Computed values

Formula & System & Functional & Remark & Quadrupole coupling C_Q of ⁷¹Ga [MHz] \\
\hline
a-InGaZnO4 (low density, 5.53 g/cc) & Ga atom (bonded to 5 O; 2.94 Å from the defect) at interstitial H (charge +1; as a hydroxyl; nearest metals In at 2.5 Å, Zn at 2.6 Å, Zn at 2.8 Å, Ga at 2.9 Å and Zn at 3.2 Å) & HSE06 on r2SCAN geometries & such values missed their lab check; a learned potential made the glass & -18.3 \\